- Ni1 Pt1 W1 (space group C2/c): r²SCAN density 17.60 g/cm³, energy above competing phases 33 meV/atom, cohesive energy 6.29 eV/atom, states at Fermi level 0.56 per eV per atom
- lithium niobate-type MgGeO3: r²SCAN density 5.09 g/cm³, energy above competing phases 79 meV/atom, cohesive energy 5.09 eV/atom [experiment: MgGeO3 (ilmenite, R-3): density 4.97 g/cm³]
- Na2NdHSiO4 (space group I4/mcm): r²SCAN density 4.48 g/cm³, energy above competing phases 31 meV/atom
- Al1 Mn1 (space group Pmma): r²SCAN density 4.87 g/cm³, energy above competing phases 17 meV/atom, cohesive energy 3.72 eV/atom, states at Fermi level 0.38 per eV per atom [experiment: Al1 Mn1 (τ (L1_0), P4/mmm): density 5.2 g/cm³]
- Hf2 N3 (space group Ia-3): r²SCAN density 10.32 g/cm³, energy above competing phases 233 meV/atom, cohesive energy 6.94 eV/atom, states at Fermi level 0.51 per eV per atom
- Co4 K1 Si8 (space group P-3m1): r²SCAN density 4.21 g/cm³, energy above competing phases 73 meV/atom, cohesive energy 4.69 eV/atom, states at Fermi level 0.32 per eV per atom
- Nb1 Si2 (space group Ccce): PBEsol density 5.74 g/cm³, energy above competing phases 9 meV/atom, states at Fermi level 0.38 per eV per atom [experiment: Nb1 Si2 (hexagonal, P6222): density 5.45 g/cm³]
- ordered SiSe0.5S1.5 (space group C2): r²SCAN density 2.53 g/cm³, cohesive energy 4.12 eV/atom